Q: What does vdW-DF2 give for WCl5 adsorbed on bare Ni(111) (coverage 1.20 per nm², intact)?
A: The shortest bond from adsorbate W to surface Ni is 2.44 Å.